DFT results

Within vdW-DF2, the (001) surface of BaAg4As2 (space group P42/mnm) (10.7 Å film) (remark: doubtful: it includes the strain energy of another functional's geometry) is found to have a surface energy of 0.6 J m⁻². The (100) surface of Zr2Si (space group I4/mmm) (5.8 Å film) was studied in SG4 (remark: doubtful: it includes the strain energy of another functional's geometry), where its surface energy equals 2.1 J m⁻². YAg₈(100) surface (space group I4/mmm) (8.8 Å thick film) was studied in hybrid DFT (HSE06) (remark: doubtful: it includes the strain energy of another functional's geometry), where its surface energy equals 0.9 J m⁻². Within r2SCAN+D3(BJ)-ATM, the (0001) surface of Pt2Cu (space group P63/mmc) (19.7 Å film) is found to have a surface energy of 1.3 J m⁻². Co₄Pd(101̄1) surface (space group R3̄m) (8.8 Å thick film) was studied in optPBE-vdW (remark: doubtful: it includes the strain energy of another functional's geometry), where its surface energy equals 2.1 J m⁻². Within DFT-LDA, WTiO₄(110) surface (space group I4₁md) (11.9 Å thick film) (remark: doubtful: it includes the strain energy of another functional's geometry) is found to have a surface energy of 1.4 J m⁻². Within r2SCAN+rVV10+SOC, HfV₆Sn₆(101̄1) surface (space group P6/mmm) (12.4 Å thick film) (remark: doubtful: it includes the strain energy of another functional's geometry) is found to have a surface energy of 1.8 J m⁻². Within vdW-DF3-opt2, SrMgGa₄(112̄0) surface (space group P6̄m2) (11.0 Å thick film) (remark: doubtful: it includes the strain energy of another functional's geometry) is found to have a surface energy of 0.8 J m⁻². Within DFT (PBEsol), the (110) surface of TaNbVW (space group F-43m) (9.0 Å film) is found to have a surface energy of 2.7 J m⁻². Within DFT (PBEsol), AuCoS₂(010) surface (space group P2/c) (6.6 Å thick film) is found to have a surface energy of 0.7 J m⁻². The (100) surface of Cu2AlBS4 (space group I-4) (12.7 Å film) was studied in DFT (r2SCAN) (remark: doubtful: the cells may differ in a second way, such as a distortion that only some of them made, so their differences needn't come from the stated change), where its surface energy equals 1.1 J m⁻². ilmenite nickel titanium oxide(112̄0) surface (10.0 Å thick film) was studied in LDA+U (remark: not the ground state; doubtful: it includes the strain energy of another functional's geometry), where its surface energy equals 1.7 J m⁻². Within PET-MAD-S 1.6 (machine-learned potential), D019 MoIr₃(101̄0) surface (9.5 Å thick film) is found to have a surface energy of 3.1 J m⁻². Within DFT (PBEsol), KLiMgO₂(110) surface (space group C2/m) (9.5 Å thick film) is found to have a surface energy of 1.2 J m⁻². Within DFT (r2SCAN), Fe₄PdNi₇(001) surface (space group P1̄) (18.4 Å thick film) is found to have a surface energy of 2.3 J m⁻². The (112̄0) face of rubidium hexafluorobismuthate (RbBiF₆) (space group R3̄) (3.9 Å thick film) was studied in TM (remark: doubtful: it includes the strain energy of another functional's geometry), where its surface energy equals 0.2 J m⁻².